Formula & System & Theory & Distance from the Ti atom to its nearest neighbour, O (charge +1) [Å] & Displacement of the Ti atom from the lattice site (charge +1) [Å] & Distance from the Ti atom to its nearest neighbour, O (charge 0) [Å] & Displacement of the Ti atom from the lattice site (charge 0) [Å] & Distance from the Ti atom to its nearest neighbour, O (charge -1) [Å] & Displacement of the Ti atom from the lattice site (charge -1) [Å] \\
\hline
rhombohedral perovskite lanthanum aluminate & Ti substitutional on La (TiLa) & HSE06 & 1.85 & 0.91 & 2.03 & 0.85 & 2.15 & 0.75 \\